Within GGA-PBEsol, the anatase-type zirconium(IV) oxide (110) surface (5.7 Å film) is found to have a CBM depth below vacuum of 2.81 eV. As measured, ZrO2 (phase not stated) has an electron affinity of 2.07 eV.
the monoclinic gadolinium orthoniobate (110) surface (4.8 Å film) was studied in HSE06 hybrid DFT, where its CBM depth below vacuum equals 1.58 eV.